{"formula": "cubic perovskite SrTiO₃", "case": "point defect In_{Ti}, site fraction 1/8", "xc": "WC", "remark": "doubtful: it includes the strain energy of another functional's geometry", "substitutional energy [eV]": 7.83}
{"formula": "monoclinic In₂Ga₂AlAs₅", "sg": "Cm", "case": "point defect Hg_{In} (site 1 of 2), site fraction 1/6", "xc": "PET-MAD-S 1.6 (machine-learned potential)", "substitutional energy [eV]": 1.30}
{"formula": "TiSiC2", "sg": "P3m1", "case": "Nb substituting for Ti (site 2 of 3), 1 in 9", "xc": "DFT-PBE", "substitutional energy [eV]": 0.95}
{"formula": "rhombohedral TiSn₃S₈", "sg": "R3̄m", "case": "point defect P_{S} (next to 2 Sn and 1 Ti), site fraction 1/16", "xc": "rSCAN", "remark": "doubtful: it includes the strain energy of another functional's geometry", "substitutional energy [eV]": 2.20}
{"formula": "t-Se", "case": "point defect Br_{Se}, site fraction 1/27", "xc": "r2SCAN+D3(BJ)", "substitutional energy [eV]": 0.68}
{"formula": "orthorhombic Ti₂NbMoAl₁₂", "sg": "Pmmm", "case": "point defect Ge_{Al} (site 5 of 6), site fraction 1/24", "xc": "DFT-PBEsol", "substitutional energy [eV]": -0.09}
{"formula": "MgO", "sg": "Fm-3m", "case": "Sb substituting for Mg, 1 in 27", "xc": "AM05", "remark": "doubtful: it includes the strain energy of another functional's geometry", "substitutional energy [eV]": 8.37}
{"formula": "CeLaFe2Si2", "sg": "P4mm", "case": "Sr substituting for La, 1 in 4", "xc": "DFT-PBEsol", "substitutional energy [eV]": 1.06}
{"formula": "LaNiBN", "sg": "P4/nmm", "case": "Zn substituting for Ni, 1 in 8", "xc": "DFT-PBE", "substitutional energy [eV]": 1.18}
{"formula": "calcite-type NaNO₃", "case": "point defect Mg_{Na}, site fraction 1/8", "xc": "PET-MAD-S 1.6 (machine-learned potential)", "substitutional energy [eV]": -1.31}
{"formula": "CdZnSeTe", "sg": "R3m", "case": "Sb substituting for Zn, 1 in 7", "xc": "DFT-r2SCAN", "remark": "doubtful", "substitutional energy [eV]": 3.03}
{"formula": "rhombohedral ZnSiO₃", "sg": "R32", "case": "point defect Al_{Si}, site fraction 1/8", "xc": "MACE-MPA-0 (machine-learned potential)", "substitutional energy [eV]": -0.59}